According to r2SCAN, AuNi in P4/nmm (P = 6 GPa) has a density of electronic states g(E) within roughly 0.2 eV on either side of the Fermi level of 0.707 states/eV per atom, an average Fermi velocity of 3.350 10⁵ m/s, a spin polarisation of the electronic states near the Fermi level of -61.16 % and a largest local magnetic moment (spin contribution) of 0.668 μ_B.
At the HSE06 level, Mo2HfSi2C5 in R3m (remark: doubtful: the average over energy may be far from the value at the Fermi level itself, and can even change the other way) shows a density of electronic states g(E) within roughly 0.2 eV on either side of the Fermi level of 0.252 states/eV per atom.